compound	system	method	remark	result
the reactant complex of the gas-phase abstraction Zn(CH3)2 + OH → Zn(CH2)(CH3) + H2O	doublet	ωB97X-D3(BJ)	-	ΔS with respect to the free reactants at 298 K and 1 bar -100.3 J/(mol K); bond length d_Zn–O of the additional bond between the two reacting species 1.80 Å; Mayer bond order (MBO) of the additional Zn–O bond linking the reactants 0.94; Hirshfeld fragment charge (first reactant) 0.35 e; total spin population on the atoms of the first reactant 0.99
exit-channel complex of the gas-phase Si(OCH3)3(CH2CH2CH3) + HOSiH2OSiH2OH → Si(OCH3)2(CH2CH2CH3)(OSiH2OSiH2OH) + CH3OH reaction	singlet; path: proton relay through the neighboring OH; second reactant: a molecular model of a pair of neighbouring silanols; surface modeled: silica	ωB97X-D3(BJ)	-	ΔS with respect to the free reactants at 298 K and 1 bar -197.5 J/(mol K); Hirshfeld fragment charge (first reactant) 0.17 e
reactant complex of the gas-phase reaction Si(CH3)3(NHSi(CH3)3) + SiF(OH)(OSiH3)2 → Si(CH3)3(OSiF(OSiH3)2) + Si(CH3)3(NH2)	singlet; second reactant: a molecular model of a silanol beside a fluoride; surface modeled: silica	ωB97X-D3(BJ)	-	ΔS with respect to the free reactants at 298 K and 1 bar -214.6 J/(mol K); Hirshfeld fragment charge (first reactant) 0.14 e
intermediate of the gas-phase ligand exchange Rh(CH2CHCHCH2)Cp + AlH3 → RhH(CH2CHCHCH2) + AlH2Cp	S = 0, new bonds formed and old bonds not yet broken	ωB97X-D3(BJ)	-	ΔS with respect to the free reactants at 298 K and 1 bar -155.4 J/(mol K); bond length d_Rh–Al of the additional bond between the two reacting species 2.38 Å; Mayer bond order (MBO) of the additional Rh–Al bond linking the reactants 0.53; bond length d_Rh–H of the additional bond between the two reacting species 1.73 Å; Mayer bond order (MBO) of the additional Rh–H bond linking the reactants 0.40; Hirshfeld fragment charge (first reactant) 0.03 e
intermediate in the gas-phase exchange of ligands between ZrF4 and AlCl3 to give ZrClF3 and AlCl2F	S = 0, new bonds formed and old bonds not yet broken	ωB97X-D3(BJ)	-	ΔS with respect to the free reactants at 298 K and 1 bar -151.7 J/(mol K); Hirshfeld fragment charge (first reactant) -0.01 e
an intermediate of the gas-phase ligand exchange TiBr4 + BH3 → TiHBr3 + BH2Br	singlet, with both the old and the new bonds	ωB97X-D3(BJ)	-	ΔS with respect to the free reactants at 298 K and 1 bar -138.5 J/(mol K); bond length d_Ti–B of the additional bond between the two reacting species 2.24 Å; Mayer bond order (MBO) of the additional Ti–B bond linking the reactants 0.46; bond length d_Ti–H of the additional bond between the two reacting species 1.97 Å; Mayer bond order (MBO) of the additional Ti–H bond linking the reactants 0.26; Hirshfeld fragment charge (first reactant) 0.10 e
the reactant complex of the gas-phase ligand exchange WOF4 + Al(CH3)3 → WO(CH3)F3 + Al(CH3)2F	singlet	ωB97X-D3(BJ)	-	ΔS with respect to the free reactants at 298 K and 1 bar -142.6 J/(mol K); bond length d_O–Al of the additional bond between the two reacting species 2.23 Å; Mayer bond order (MBO) of the additional O–Al bond linking the reactants 0.21; Hirshfeld fragment charge (first reactant) 0.19 e
the reactant complex of the gas-phase protolysis TaCl5 + CH3OH → Ta(CH3O)Cl4 + HCl	singlet	ωB97X-D3(BJ)	-	ΔS with respect to the free reactants at 298 K and 1 bar -145.1 J/(mol K); Hirshfeld fragment charge (first reactant) -0.23 e
reactant complex of the gas-phase reaction Hf(CH3O)(MeCp)2(CH3) + SiH3NHSiH3 → Hf(N(SiH3)2)(CH3O)(MeCp)(CH3) + MeCpH	singlet; second reactant: a molecular model of an imide bridge; surface modeled: silicon nitride; MeCpH: 1-methylcyclopentadiene	ωB97X-D3(BJ)	-	ΔS with respect to the free reactants at 298 K and 1 bar -179.8 J/(mol K); Hirshfeld fragment charge (first reactant) 0.10 e
the reactant complex of the gas-phase oxidative addition Ir(MeCp) + CH3OH → IrH(CH3O)(MeCp)	triplet	ωB97X-D3(BJ)	-	ΔS with respect to the free reactants at 298 K and 1 bar -160.6 J/(mol K); Hirshfeld fragment charge (first reactant) -0.22 e; total spin population on the atoms of the first reactant 1.93
an intermediate of the gas-phase reaction HfI4 + HOSiH2OSiH2OH → Hf(OSiH2OSiH2OH)I3 + HI	singlet, whose only reacting bonds are the old Hf-I and the old H-O and the new Hf-O and the new H-O; path: proton relay through the neighboring OH; second reactant: a molecular model of a pair of neighbouring silanols; surface modeled: silica	ωB97X-D3(BJ)	-	ΔS with respect to the free reactants at 298 K and 1 bar -191.4 J/(mol K); bond length d_I–H of the additional bond between the two reacting species 2.29 Å; Mayer bond order (MBO) of the additional I–H bond linking the reactants 0.27; Hirshfeld fragment charge (first reactant) -0.21 e
an intermediate of the gas-phase ligand exchange MoOCl3 + BH3 → MoH(O)Cl2 + BH2Cl	doublet, with both the old and the new bonds	ωB97X-D3(BJ)	-	ΔS with respect to the free reactants at 298 K and 1 bar -155.6 J/(mol K); bond length d_Mo–B of the additional bond between the two reacting species 2.56 Å; Mayer bond order (MBO) of the additional Mo–B bond linking the reactants 0.26; Hirshfeld fragment charge (first reactant) 0.15 e; total spin population on the atoms of the first reactant 0.98
reactant complex of the gas-phase oxidative addition Ru(C2H5)Cp(CO) + HCl → RuH(C2H5)CpCl(CO)	calculated as a singlet	ωB97X-D3(BJ)	-	ΔS with respect to the free reactants at 298 K and 1 bar -132.4 J/(mol K); Hirshfeld fragment charge (first reactant) 0.08 e
product complex of the gas-phase ligand exchange ZnCl2 + Zn(C2H5)2 → Zn(C2H5)Cl + Zn(C2H5)Cl	calculated as a singlet	ωB97X-D3(BJ)	-	ΔS with respect to the free reactants at 298 K and 1 bar -143.3 J/(mol K); bond length d_Cl–Zn of the additional bond between the two reacting species 2.34 Å; Mayer bond order (MBO) of the additional Cl–Zn bond linking the reactants 0.52; Hirshfeld fragment charge (first reactant) -0.03 e
intermediate of the gas-phase ligand exchange Al(CH3CH(CH3)O)(CH3)2 + BH3 → AlH(CH3)2 + BH2OCH(CH3)2	S = 0, new bonds formed and old bonds not yet broken	ωB97X-D3(BJ)	-	ΔS with respect to the free reactants at 298 K and 1 bar -174.4 J/(mol K); bond length d_Al–B of the additional bond between the two reacting species 2.32 Å; Mayer bond order (MBO) of the additional Al–B bond linking the reactants 0.16; Hirshfeld fragment charge (first reactant) 0.20 e
Co(CO)2(NO)···NH3 precursor complex on the gas-phase oxidative-addition pathway to CoH(NH2)(CO)2(NO)	calculated as a singlet	ωB97X-D3(BJ)	spin-contaminated	ΔS with respect to the free reactants at 298 K and 1 bar -141.1 J/(mol K); Hirshfeld fragment charge (first reactant) -0.25 e; magnitude of the net spin population on the first reactant's atoms 0.02